cubic Sc$_{3}$Cu$_{3}$Sb$_{4}$ (I$\bar{4}$3d) | r²SCAN | low-frequency dielectric constant 44.2